Calculations on Nb2Ca4O9 (P6_3/m, hexagonal) with DD-RSH-CAM yield a computed smallest direct gap of 7.466 eV. With r2SCAN meta-GGA, we obtain for Hf2ZrGa3Al6 (Fmmm) (at 4 GPa) a density of states within about 0.4 eV of the Fermi level of 0.282 states/eV per atom. Calculations on Pt5Sn (C2/m) with PET-OMat-S (machine-learned potential) (remark: doubtful: it relaxed to a cell whose proportions differ from the given one's by over 8%) yield a shear modulus (Hill average) of 33.66 GPa, a Young's modulus (Hill average) of 95.37 GPa, a Poisson's ratio (Hill average) of 0.417, a longitudinal speed of sound in a polycrystal of 3.581 km/s, a transverse speed of sound in a polycrystal of 1.352 km/s and an elastic Debye temperature of 179.6 K. With vdW-DF-C09, we obtain for Zn6AuCd3Rh2 (I4mm, tetragonal) a density of states within about 0.4 eV of the Fermi level of 0.310 states/eV per atom.